| compound | symmetry | case | theory | remark | defect formation energy at mid-gap [eV] |
|---|---|---|---|---|---|
| BaY2O4 | Pnma | La on Ba's site, in the growth that favours it most | r2SCAN with HSE06 band edges | further charges may be stable | -1.22 |
| tetragonal YNbO<sub>4</sub> | I4<sub>1</sub>/a, No. 88 | substitutional W impurity at the Nb site, in the growth that favours it most | r2SCAN with HSE06 band edges | - | -0.92 |
| CaLu<sub>2</sub>O<sub>4</sub> | Pnma, No. 62 | substitutional Cl impurity at the O site, site 4c at 0.08 0.25 0.58, in the growth that favours it most | r2SCAN with HSE06 band edges | further charges may be stable | 0.38 |
| Ba<sub>2</sub>ZnO<sub>3</sub> | C2/c, No. 15 | substitutional Eu impurity at the Ba site, site 8f at 0.24 0.1 0.93, in the growth that favours it most | r2SCAN with HSE06 band edges | - | 0.48 |